Formula	Symmetry	System	Functional	Remark	Result
Mg-Sc-Cu-Ag compound MgScCuAg3	R3m	-	r2SCAN+D3(BJ)-ATM+SOC	-	DOS within ~0.4 eV of EF 0.492 states/eV per atom; energy of mixing ΔE_mix (reference states: MgScCu4 and MgScAg4, both in space group F-43m) 31.19 meV per atom
LaMn2Ge2N	Cmmm	+1% (001) biaxial strain	PBEsol	-	unit-cell parameter a 5.703 Å; b-axis lattice constant 5.712 Å; unit-cell edge length c 5.481 Å; crystal density 7.590 g/cc; average nearest-neighbor distance 2.298 Å; smallest first-neighbour distance of lanthanum 2.740 Å
ScGaAlN3	Imm2	-	SCAN+rVV10	-	average electron effective mass 0.51 m0
Ta-Mo compound TaMo2	Cmcm	-	SevenNet-0 (machine-learned potential)	-	GH 39.14 GPa; VRH-averaged elastic modulus E 111.3 GPa; VRH Poisson's ratio 0.422; polycrystalline longitudinal elastic wave velocity vl 4.830 km s⁻¹; transverse sound velocity vt of the polycrystalline aggregate 1.778 km s⁻¹; elastic Debye temperature θD 235.3 K
Ni4Zn3Al	I4/mmm	on the lattice of Pt4Zn3Al	SevenNet-l3i5 (machine-learned potential)	without LO-TO splitting	highest phonon wavenumber at q = 0 (without LO–TO splitting) 213 cm^-1
Y3InS6 (yttrium indium sulfide)	R3	-	MACE-MPA-0 (machine-learned potential)	-	volume per atom 24.8 Å^3/atom
CdPb3Te4 (cadmium lead telluride)	Pmm2	-	PBE0	-	theoretical band-gap energy 1.16 eV
MgLa2InN	P4/mmm	-	AM05	without LO-TO splitting	highest phonon wavenumber at q = 0 (without LO–TO splitting) 372 cm^-1
ScPdAs (scandium palladium arsenide)	F-43m	-	LDA (VWN)	-	theoretical minimum direct band gap 0.453 eV
Ag-Cu-Pt compound AgCu2Pt	I-4m2	-	LDA (VWN)	-	DOS within ~0.2 eV of EF 0.351 states/eV per atom
ZnY3N (zinc yttrium nitride)	Pm-3m	-	PBEsol	-	Drude plasma energy ħω_p averaged over directions 2.695 eV; bulk resistivity × MFP, directional mean 20.92 10⁻¹⁶ Ω m²; VRH Poisson's ratio 0.215; polycrystalline longitudinal elastic wave velocity vl 5.599 km s⁻¹; transverse sound velocity vt of the polycrystalline aggregate 3.373 km s⁻¹; elastic Debye temperature θD 402.8 K
Li4HgN2 (lithium mercury nitride)	R-3m	-	SevenNet-0 (machine-learned potential)	-	GH 36.16 GPa; VRH-averaged elastic modulus E 91.81 GPa; C11 105.5 GPa; C12 38.88 GPa; C13 31.27 GPa; C33 202.6 GPa